* loss of one H atom from adsorbed CHOH to the Ir(111) surface, leaving HCO* and H*: harmonic transition-state theory on r²SCAN+rVV10//rev-vdW-DF2 (remark: the same calculation in rev-vdW-DF2 missed its lab check on barriers) log10(k_1/s⁻¹), forward step, T = 200 °C 9.7, log10(k_1/s⁻¹), forward step, T = 300 °C 10.2, log10(k_1/s⁻¹), forward step, T = 400 °C 10.6, log10 of the reverse rate coefficient in s⁻¹ per surface site at 300 °C, for unit coverages of the reacting species 6.2
* reaction EtCpH* → (EtCp)* + H* on Si-terminated CoSi2(111), EtCpH: 1-ethylcyclopentadiene: harmonic transition-state theory on RPBE//rev-vdW-DF2 (remark: the reactant is unbound in this method, so this means little) log10(k_1/s⁻¹), forward step, T = 200 °C 11.1, log10(k_1/s⁻¹), forward step, T = 300 °C 11.8, log10(k_1/s⁻¹), forward step, T = 400 °C 12.3
* reaction Mo((CH3)3CN)(N(CH3)2)* → Mo((CH3)3CN)* + N(CH3)2* on Si-terminated tetragonal MoSi2(112): harmonic transition-state theory on optB88-vdW//rev-vdW-DF2 (remark: the same calculation in rev-vdW-DF2 missed its lab check on barriers; only an estimate, as no saddle converged) log10(k_1/s⁻¹), forward step, T = 200 °C 4.5, log10(k_1/s⁻¹), forward step, T = 300 °C 6.0, log10(k_1/s⁻¹), forward step, T = 400 °C 7.0, log10 of the reverse rate coefficient in s⁻¹ per surface site at 300 °C, for unit coverages of the reacting species 5.6
* the reaction N2H4* + O* → NH2NH* + OH* on Ru(0001): harmonic transition-state theory on optB88-vdW//rev-vdW-DF2 (remark: the same calculation in rev-vdW-DF2 missed its lab check on barriers) log10 of the forward rate constant in s⁻¹ at 200 °C, per site at unit coverages 7.8, log10 of the forward rate constant in s⁻¹ at 300 °C, per site at unit coverages 8.6, log10 of the forward rate constant in s⁻¹ at 400 °C, per site at unit coverages 9.2, log10 of the reverse rate coefficient in s⁻¹ per surface site at 300 °C, for unit coverages of the reacting species 8.5